DFT results

At the r2SCAN+rVV10 level, AgLi4I5 (R3m) shows a crystal density of 4.51 g/cm^3, an E_hull (compound itself excluded from the hull) of 30 meV atom⁻¹ and an E_coh per atom of 2.81 eV per atom.
According to DFT-r2SCAN, MnNiS2 (Pnnm) has a crystal density of 4.76 g/cm^3 and an E_coh per atom of 4.21 eV per atom.
According to DFT-r2SCAN, MgSiF6 (P312) has a crystal density of 3.37 g/cm^3, an E_hull (compound itself excluded from the hull) of 32 meV atom⁻¹ and an E_coh per atom of 5.04 eV per atom.
According to r2SCAN+U, Al2MnMgO6 (R3) has a crystal density of 4.23 g/cm^3 and an E_hull (compound itself excluded from the hull) of 41 meV atom⁻¹.
At the r2SCAN+rVV10 level, Cu2Ca3O4Br2 (I4/mmm) shows a crystal density of 4.54 g/cm^3, an E_hull (compound itself excluded from the hull) of -5 meV atom⁻¹ and an E_coh per atom of 4.81 eV per atom.
According to r2SCAN+rVV10, ZnAg2GeSe4 (I-4) has a crystal density of 5.69 g/cm^3, an E_hull (compound itself excluded from the hull) of 6 meV atom⁻¹ and an E_coh per atom of 3.24 eV per atom.
According to DFT-PBE, CrSO3 (Pnma) has a crystal density of 3.33 g/cm^3, an E_hull (compound itself excluded from the hull) of 313 meV atom⁻¹ and an E_coh per atom of 4.49 eV per atom.
According to DFT-PBE, Au2K3 (P-3m1) has a crystal density of 4.34 g/cm^3, an E_hull (compound itself excluded from the hull) of 2 meV atom⁻¹, an E_coh per atom of 1.98 eV per atom and an electronic density of states at the Fermi level N(E_F) of 0.63 per eV per atom.
According to DFT-r2SCAN, FeCuLiS2 (P2_1/m) has a crystal density of 4.05 g/cm^3, an E_hull (compound itself excluded from the hull) of 39 meV atom⁻¹ and an E_coh per atom of 3.95 eV per atom.
At the r2SCAN+U level, Na2MoO6Se (P6_3) shows a crystal density of 3.56 g/cm^3.
According to r2SCAN+rVV10, NbNBr (P2_1/m) (non-spin-polarized) has a crystal density of 5.40 g/cm^3, an E_coh per atom of 5.53 eV per atom and an electronic density of states at the Fermi level N(E_F) of 0.205 per eV per atom.
At the DFT (LDA) level, Fe2KS2 (I4/mmm) shows a crystal density of 4.51 g/cm^3 and an electronic density of states at the Fermi level N(E_F) of 0.32 per eV per atom.
According to DFT-r2SCAN, Ni2KSbTe2 (P6_3/mmc) has a crystal density of 6.26 g/cm^3, an E_hull (compound itself excluded from the hull) of 28 meV atom⁻¹, an E_coh per atom of 3.34 eV per atom and an electronic density of states at the Fermi level N(E_F) of 0.39 per eV per atom.
At the r2SCAN+D3 level, Ir2TeI4 (P-1) shows a crystal density of 7.81 g/cm^3 and an E_hull (compound itself excluded from the hull) of 29 meV atom⁻¹.
According to DFT-PBE, Ir7Zr2Ge (I4/mmm) has a crystal density of 17.15 g/cm^3, an E_hull (compound itself excluded from the hull) of 48 meV atom⁻¹, an E_coh per atom of 7.35 eV per atom and an electronic density of states at the Fermi level N(E_F) of 0.56 per eV per atom.
At the DFT-r2SCAN level, BaPbHgF6 (P3m1) shows a crystal density of 7.11 g/cm^3, an E_hull (compound itself excluded from the hull) of 24 meV atom⁻¹ and an E_coh per atom of 3.94 eV per atom.
At the DFT-r2SCAN level, TaCs4S4I (Pmc2_1) shows a crystal density of 3.48 g/cm^3, an E_hull (compound itself excluded from the hull) of 41 meV atom⁻¹ and an E_coh per atom of 3.93 eV per atom.
According to PBE+D3, SbF3 (Cm) has a crystal density of 4.47 g/cm^3. Experimentally, SbF3 (Ama2) has a density of 4.38 g/cm³ (288 to 298 K).
According to DFT-PBE, La3Li2Rb4H11 (I4mm) has a crystal density of 3.12 g/cm^3, an E_hull (compound itself excluded from the hull) of 43 meV atom⁻¹, an E_coh per atom of 2.58 eV per atom and an electronic density of states at the Fermi level N(E_F) of 0.15 per eV per atom.
At the DFT-PBE level, GdCs3I6 (R-3) shows a crystal density of 3.54 g/cm^3, an E_hull (compound itself excluded from the hull) of 21 meV atom⁻¹ and an E_coh per atom of 2.91 eV per atom.
At the r2SCAN+U level, KCrC2O6 (R-3) shows a crystal density of 2.93 g/cm^3 and an E_hull (compound itself excluded from the hull) of -76 meV atom⁻¹.
According to r2SCAN+rVV10, U2AsP (C2/c) has a crystal density of 10.20 g/cm^3, an E_hull (compound itself excluded from the hull) of 14 meV atom⁻¹, an E_coh per atom of 5.86 eV per atom and an electronic density of states at the Fermi level N(E_F) of 0.34 per eV per atom.
According to DFT-r2SCAN, Ni2VScSb2 (I-42d) has a crystal density of 7.06 g/cm^3, an E_hull (compound itself excluded from the hull) of 44 meV atom⁻¹, an E_coh per atom of 4.43 eV per atom and an electronic density of states at the Fermi level N(E_F) of 0.46 per eV per atom.
According to DFT-PBE, SnYSe2Cl (Pnma) (non-spin-polarized) has a crystal density of 4.19 g/cm^3 and an E_coh per atom of 4.22 eV per atom.